compound & case & method & remark & result \\
\hline
(101) surface of α-cristobalite SiO$_2$ with 4.9 Q³ silanols per nm² & reaction O-Sn(NMe2)3* + N2H4 → O-Sn(NMe2)2(NHNH2)* + HNMe2 (co-reactant's ligand exchange; following O-H* + Sn(NMe2)4 → O-Sn(NMe2)3* + HNMe2; the grafted Sn is bonded to one O of the surface), cell area 1.63 nm² & r²SCAN+rVV10 & this method missed its lab check on barriers; a barrierless path may exist & activation barrier (from the adsorbed state) 0.07 eV; transition-state energy (relative to the separated reactants) -0.89 eV; reverse barrier (from the adsorbed products) 0.01 eV; overall barrier (largest rise from any state to a later one, desorption included) 0.88 eV \\
Ge(100)-2×1 with the dangling bond of every dimer atom saturated by one H & etch step (*Ge)GeBr3 → *GeBr + GeBr2(g) (GeBr2 leaving; once the site has reacted with 2 HBr), cell area 1.28 nm² & r²SCAN+rVV10 & this method missed its lab check on barriers; the products lie above the transition state; the saddle covers only part of the step & activation barrier 0.69 eV; overall barrier (largest rise from any state to a later one, desorption included) 1.09 eV \\
dimerized silicon (100)-(2×1) whose dimers each carry one hydrogen atom and one OH group, the latter always on the same side of the row & reaction O-H* + O-SiH(NMe2)2* → (O)2SiH(NMe2)* + HNMe2 (later ligand exchange; following O-H* + SiH(NMe2)3 → O-SiH(NMe2)2* + HNMe2; the grafted Si is bonded to one O of the surface), cell area 1.18 nm² & RPBE//r²SCAN+rVV10 & r2SCAN+rVV10 missed its lab check on barriers; may be largely strain & activation barrier 0.86 eV; reverse barrier (from the adsorbed products) 0.90 eV \\